Task: estimate the PBE0-D3(BJ)/SMD//B3LYP-D4 result for the scission of the Si-N bond of Si(NHSiH$_{3}$)$_{2}$(NH$_{2}$)-NHSiH$_{3}$ (a Si3N4 model cluster) by H$_{2}$F$_{3}$⁻ in aqueous solution (3 further explicit waters, etchant at 1 mol/L, associative path) (remark: this method missed its lab check).
Answer: relative Gibbs energy of TS3 (Si-N scission, 25 °C, separated reactants = 0) 4.2 kJ mol⁻¹ and product-complex free energy at 25 °C, referenced to the free reactants -66.4 kJ mol⁻¹

Task: estimate the LAK + Landauer transport result for O at the Σ7 (321)[-111] symmetric tilt grain boundary in fcc Ir (substituting for Ir, 1.21 solute atoms per nm²) (remark: the same calculation in r2SCAN missed its lab check on pure metals' clean boundaries; may not be converged).
Answer: added area-specific resistance vs. the undoped boundary 0.031 fΩ m², Sharvin-corrected specific resistance 0.848 fΩ m², electron reflection coefficient R (mean) 62.6 % and Landauer conductance per unit area 0.7380 ×10¹⁵ S/m²

Q: What does rev-vdW-DF2 on r2SCAN+rVV10 geometries give for one O$_{2}$ molecule on free-standing graphene with an N_4V_2 defect (a divacancy whose 4 rim atoms are N) (at the transition state for passing through) (remark: the gas bonds to the opening on its way, and may stay there; the molecule splits and forms again on the way; the molecule can also react with the sheet)?
A: The net spin moment is 2 Bohr magnetons.

Task: estimate the BEEF-vdW on rev-vdW-DF2 geometries result for an ordered monolayer of the phosphonic acid C4H11O3P (R-PO(OH)2 → RPO3* + H2, R = butyl) on pristine (111) facet of Au (3.43 molecules per nm², 1 per cell) (remark: this kind of calculation missed its lab check; such changes were mostly too negative; without the herringbone reconstruction).
Answer: work function change upon coating 0.52 eV

Task: estimate the optB86b-vdW result for a bilayer of GaSe-type Ga2SSe (Se-Ga-Ga-S from the bottom) on ZrS2 in AbC BccB stacking (sites lettered from the bottom, anions in capitals, strained to a common lattice) (remark: not checked against measurements).
Answer: out-of-plane potential difference (top minus bottom, in vacuum) -181.8 mV, ω$_{shear}$ (rigid layers) 13.1 cm-1 and layer-breathing phonon frequency with the layers treated as rigid 33.2 cm-1

Q: What does PBEsol on r2SCAN+rVV10 geometries give for a wurtzite-type Al$_{0.67}$Sc$_{0.33}$N(0001) capacitor with Ti-terminated TiN(111) electrodes at zero bias (8 cation planes thick, ordered alloy with zigzag chains of the rarer cation, rock-salt TiN strained to fit the film, abrupt single-domain model, with 1/3 N removed and 1/3 O added for each outermost cation at its top interface) (remark: not checked against measurements; the electrode is strained by up to 5.6%)?
A: The energy per unit area for upward polarization relative to downward is -0.64 J/m^2.

Q: What does r2SCAN+rVV10 give for the reaction O-Ti(OMe)3* + H2O → O-Ti(OH)(OMe)2* + MeOH (co-reactant's ligand exchange; following O-H* + Ti(OMe)4 → O-Ti(OMe)3* + MeOH; the grafted Ti is bonded to one O and one OH of the surface) on α-cristobalite SiO$_{2}$(101) with a single-silanol surface concentration of 4.9 × 10¹⁴ cm⁻² (1.63 nm² cell)?
A: The length of the newly formed Ti–O bond in the product is 1.83 Å and the length of the newly formed H–O bond in the product is 0.98 Å.

Q: What does HSE06 hybrid DFT give for a Si vacancy near the interface of pseudomorphic Si0.75Ge0.25 on Si(001) (3.4 Å into the Si0.75Ge0.25 from interface 1) (remark: one site in one model; one charge is only metastable; a nearby site is lower; a lower state of another sort isn't counted; this method missed its lab check)?
A: The trap energy E$_{T}$ − E$_{V}$ for the +1/0 transition, with respect to the Si$_{0.75}$Ge$_{0.25}$ valence band is -0.20 eV.

Task: estimate the TASK result for N on Si's site near the interface of SiO2 on Si0.75Ge0.25(001) strained to Si (3.8 Å into the Si0.75Ge0.25 from interface 1) (remark: one site in one model; the same calculation in HSE06 missed its lab check).
Answer: trap energy E$_{T}$ − E$_{V}$ for the 0/-1 transition, with respect to the Si$_{0.75}$Ge$_{0.25}$ valence band 0.26 eV

Q: What does r2SCAN+rVV10//rev-vdW-DF2 give for the reaction Ru(CH2CHCH2)2(cod)* → Ru(CH2CHCH2)(cod)* + CH2CHCH2* on Ru(0001) precovered with 7.5 CO per nm² (1.59 nm² cell, cod: 1,5-cyclooctadiene) (remark: the same calculation in rev-vdW-DF2 missed its lab check on clean surfaces' barriers; the barrier may be too high, as the path starts above the reactants' lowest state; the saddle has no imaginary mode on a rigid slab; a lower path may have been missed; the saddle is mainly another motion than the bond's breaking)?
A: The activation energy from the adsorbed reactant is 0.73 eV.

Task: estimate the r2SCAN+rVV10 result for Sc/W co-substituted Pca2₁ HfO$_{2}$ (Sc on 12.5% of cation sites, W on 6.25% of cation sites) (stress-free, one quasi-random Hf26Sc4W2O64 cell, uniform polarization reversal with the polar and spacer layers swapping roles) (remark: not checked against measurements).
Answer: relative energy of the reversed state (initial state = 0, dopants not redistributed) -0.5 meV per formula unit and c-axis spontaneous polarization, half the polarization change on switching 50.0 μC cm⁻²

Task: estimate the ωB97X-D3(BJ) result for the reactant complex of the gas-phase ligand exchange IrHF5 + BH3 → IrH2F4 + BH2F (quartet).
Answer: B-F internuclear distance for the bond formed in going from reactants to products 1.53 Å and bond order (Mayer) of the B–F bond formed on going from reactants to products 0.60

Task: estimate the LAK on r2SCAN geometries result for an In atom (with a share of the trapped electrons; neighbours O at 2.08, 2.18 and 2.24 Å; nearest metal In at 2.97 Å; 1.56 Å from the defect) at an O vacancy (charge 0; the missing O was bonded to 3 In; nearest metals In at 1.6 Å, In at 2.2 Å, In at 2.6 Å, In at 2.8 Å and Ga at 3.0 Å) in a-InGaO (In:Ga = 3:1) (remark: such values missed their lab check, which had only other elements; a learned potential made the glass).
Answer: indium-115 quadrupolar coupling C_Q -303 MHz and EFG asymmetry parameter η 0.39

Q: What does optB88-vdW//rev-vdW-DF2 give for Al(N(CH3)2)3 adsorbed on Al-terminated θ-CuAl2(001) precovered with 3.8 N(CH3)2 per nm² (1.83 nm² cell) (remark: a rough estimate, and no saddle)?
A: The energy cost of forcing the molecule through the layer, with respect to the gas is 0.36 eV.

Q: What does HSE06 hybrid DFT give for the W$_{\mathrm{Hf}}$-Mg$_{\mathrm{Hf}}$ associate in Hf1 O4 Zr1 (Pc, monoclinic) (polar orthorhombic phase, Hf and Zr in alternate (001) planes, charge -2, spin 1, about C1 symmetry, nucleus: O with 1 W at 2.09 Å, 2 Zr at 2.16 to 2.25 Å and 1 Hf at 2.24 Å, 2.09 Å from the atom with the most spin) (remark: the sign means little, as η is near 1)?
A: The nuclear quadrupole coupling constant of ¹⁷O is 1.52 MHz and the EFG asymmetry parameter η is 0.90.

Q: What does HSE06 on r2SCAN+rVV10 geometries give for Y-doped wurtzite AlN with Y on 33.3% of cation sites ((0001) film at -2% biaxial strain, one quasi-random Al32Y16N48 cell, uniform polarization reversal through the layered hexagonal structure) (remark: not checked against measurements)?
A: The polarisation switching barrier is 430.0 meV per formula unit.